We ran r2SCAN on the (1 0 2) surface of cobalt manganese nitride (CoMnN2) (space group I-42d) and found that its WF is 4.59 eV.

We ran r2SCAN on the (1 1 0) surface of Pt3In3Sn4 intermetallic (space group Im-3m) and found that its WF is 4.12 eV.

When the (2 1 0) surface of molybdenum aluminum boride (Mo2AlB2) (space group P4/mbm) is calculated with r2SCAN, the WF is 4.48 eV.

We ran PBEsol on the (01-14) surface of Co3Ir2Zn2Ga4 intermetallic (space group P-3m1) (non-spin-polarized) and found that its WF is 4.86 eV.

When the (1 0 1) surface of ZrZn3Al4 intermetallic (space group P4/mmm) is calculated with r2SCAN, the WF is 4.30 eV.

When the (2 0 1) surface of Ta2NiRu intermetallic (space group Cmcm) is calculated with r2SCAN, the WF is 4.25 eV.

We ran r2SCAN on the (0 1 0) surface of MgTi3Fe2Zn intermetallic (space group Cmmm) and found that its WF is 3.04 eV.

When the (1 1 3) surface of magnesium platinum germanide (Mg5Pt11Ge2) (space group P4/mmm) is calculated with r2SCAN, the WF is 4.64 eV.

We ran r²SCAN+rVV10 on the (01-12) surface of Mg5InBi4 intermetallic (space group P-3m1) and found that its WF is 3.85 eV.

When the (110) surface of Er4WN4 (space group P4/nmm) is calculated with r2SCAN, the WF is 2.74 eV.

We ran r2SCAN on the (201) surface of Ta3GaGe4As (space group C2) and found that its WF is 4.45 eV.

When the (1 0 0) surface of Mg13Cd4Al12 intermetallic (space group I-43m) is calculated with PBEsol, the WF is 4.10 eV.

We ran r2SCAN on the (1 1 3) MgSiB2 surface (space group P4_2/mmc) and found that its WF is 3.81 eV.

When the (0001) Ti2CBi surface (space group R-3m) is calculated with r²SCAN+rVV10, the WF is 4.92 eV.

We ran r2SCAN on the (1 0 1) surface of vanadium chromium boride (VCrB8) (space group Pmmm) (non-spin-polarized) and found that its WF is 4.99 eV.

When the (21-30) surface of Rb2Na intermetallic (space group P6_3/mmc) is calculated with r²SCAN+rVV10, the WF is 2.08 eV.